DFT results

| formula | case | method | remark | log10 of the uptake rate ratio of W(110) to SiO2 at 150 °C | log10 of the uptake rate ratio of W(110) to SiO2 at 250 °C | log10 of the uptake rate ratio of W(110) to SiO2 at 350 °C |
|---|---|---|---|---|---|---|
| W(110) (clean) vs. a-SiO2 (4.1 OH nm⁻²) | initial uptake of HfCl4 after the inhibitor 2,2,6,6-tetramethyl-3,5-heptanedione (enol) (100 Pa; a layer with a one-molecule gap in each cell wherever it stays), precursor gas at 10 Pa | transition-state theory on rev-vdW-DF2//r²SCAN+rVV10 (no better than guessing on published processes) | this method missed its lab check on sticking probabilities; first steps on ideal surfaces, not a film's selectivity; one patch of a glass that a learned potential made; the slab has a lower form; this approach missed its lab check on selectivity; uptake on SiO2 may be too low; uptake on W(110) may be too high | 0.1 | 0.4 | 1.0 |